Simulation summary

formula & symmetry & system & functional & remark & formation energy with the Fermi level at midgap [eV] & q minimizing the formation energy E_f(q) at EF = Eg/2 above the VBM [e] \\
\hline
ZnInGaO4 & R3m & P incorporated on the Zn sublattice, chemical potentials referenced to the elemental phases & rev-vdW-DF2 with HSE06 band edges & an unsure finite-size correction; not checked against measurements & -3.79 & 3 \\
γ-InSe & - & H interstitial, chemical potentials referenced to the elemental phases & r2SCAN+rVV10 with HSE06 band edges & a lower state may be missing; not checked against measurements & 0.94 & 1 \\
wurtzite InN & P63mc & interstitial C, with the pure elements as reservoirs & rev-vdW-DF2 with HSE06 band edges & an unsure finite-size correction; a lower state may be missing; not checked against measurements & 0.88 & 4 \\
zinc-blende GeSi & F-43m & P incorporated on the Si sublattice, chemical potentials referenced to the elemental phases & r2SCAN with HSE06 band edges & not checked against measurements & 0.31 & 1 \\